{"compound": "LaFe4Al8", "space_group": "I4/mmm", "method": "DFT (r2SCAN)", "mean Bader basin volume (La) [Å³]": 20.5, "mean Bader basin volume (Fe) [Å³]": 18.6, "mean Bader basin volume (Al) [Å³]": 13.0}
{"compound": "Ca2EuTaO6", "space_group": "#7", "method": "DFT (r2SCAN)", "mean Bader basin volume (Ca) [Å³]": 11.6, "mean Bader basin volume (Eu) [Å³]": 15.2, "mean Bader basin volume (Ta) [Å³]": 8.9, "mean Bader basin volume (O) [Å³]": 14.2}
{"compound": "Ni9InGa2", "space_group": "P4/mmm", "method": "DFT (r2SCAN)", "mean Bader basin volume (Ni) [Å³]": 11.5, "mean Bader basin volume (In) [Å³]": 13.9, "mean Bader basin volume (Ga) [Å³]": 11.0}
{"compound": "FeCo2Ni", "space_group": "#123", "method": "DFT (r2SCAN)", "mean Bader basin volume (Fe) [Å³]": 10.4, "mean Bader basin volume (Co) [Å³]": 11.0, "mean Bader basin volume (Ni) [Å³]": 11.4}
{"compound": "quadruple perovskite YCu3Fe4O12", "space_group": "Im-3", "method": "r²SCAN+U", "mean Bader basin volume (Y) [Å³]": 12.0, "mean Bader basin volume (Cu) [Å³]": 9.0, "mean Bader basin volume (Fe) [Å³]": 7.2, "mean Bader basin volume (O) [Å³]": 11.0}
{"compound": "MnFeAlS4", "space_group": "P4122", "method": "DFT (r2SCAN)", "mean Bader basin volume (Mn) [Å³]": 13.5, "mean Bader basin volume (Fe) [Å³]": 10.0, "mean Bader basin volume (Al) [Å³]": 4.7, "mean Bader basin volume (S) [Å³]": 25.3}
{"compound": "MnRhPtIn", "space_group": "#119", "method": "DFT (r2SCAN)", "mean Bader basin volume (Mn) [Å³]": 10.8, "mean Bader basin volume (Rh) [Å³]": 17.5, "mean Bader basin volume (Pt) [Å³]": 20.2, "mean Bader basin volume (In) [Å³]": 14.2}
{"compound": "Ca4RuO6", "space_group": "#167", "method": "DFT (r2SCAN)", "mean Bader basin volume (Ca) [Å³]": 11.7, "mean Bader basin volume (Ru) [Å³]": 10.2, "mean Bader basin volume (O) [Å³]": 13.8}
{"compound": "Pb2VO(AsO4)2", "space_group": "#14", "method": "r²SCAN+U", "mean Bader basin volume (Pb) [Å³]": 20.3, "mean Bader basin volume (V) [Å³]": 7.2, "mean Bader basin volume (As) [Å³]": 7.6, "mean Bader basin volume (O) [Å³]": 13.8}
{"compound": "LiDyO2", "space_group": "P21/c", "method": "DFT (r2SCAN)", "mean Bader basin volume (Li) [Å³]": 3.4, "mean Bader basin volume (Dy) [Å³]": 13.8, "mean Bader basin volume (O) [Å³]": 17.3}
{"compound": "ordered Cs0.6Na0.4I0.6Cl0.4", "space_group": "#139", "method": "r²SCAN+rVV10", "mean Bader basin volume (Cs) [Å³]": 42.0, "mean Bader basin volume (Na) [Å³]": 9.6, "mean Bader basin volume (I) [Å³]": 62.1, "mean Bader basin volume (Cl) [Å³]": 39.4}
{"compound": "CsNb(PO4)2", "space_group": "#12", "method": "DFT (r2SCAN)", "mean Bader basin volume (Cs) [Å³]": 37.3, "mean Bader basin volume (Nb) [Å³]": 8.8, "mean Bader basin volume (P) [Å³]": 2.9, "mean Bader basin volume (O) [Å³]": 17.0}